Simulation summary

According to r²SCAN+rVV10, tetragonal (P42/nmc) HfO2 with Gd on 6.25% of the cation sites, Ti on 3.12% of the cation sites and compensating vacancies on 1.56% of the O sites (stress-free, one quasi-random Hf29Gd2TiO63 cell) has a mean Bader net atomic charge on gadolinium of 2.22 e, a mean Bader net atomic charge on hafnium of 2.74 e, a mean Bader net atomic charge on titanium of 2.32 e and a mean Bader net atomic charge on oxygen of -1.37 e.